transition-state theory on RPBE//r2SCAN+rVV10 predicts that the reaction Al (adatom) + Si (top layer) → Al (top layer) + Si (adatom) (an adatom's exchange into the top layer) on clean Si(001)-2x1 with its in-plane lattice constant changed by −1.5% (A = 2.29 nm² per surface cell) (remark: not checked against measurements; a lower path may exist) has a log₁₀ of the first-order rate constant for barrier crossing at 400 °C, in s⁻¹ of 2.4, a log₁₀ of the first-order rate constant for barrier crossing at 600 °C, in s⁻¹ of 4.9, a log₁₀ of the first-order rate constant for barrier crossing at 800 °C, in s⁻¹ of 6.4 and a log₁₀ of the first-order rate constant for barrier crossing at 1000 °C, in s⁻¹ of 7.4.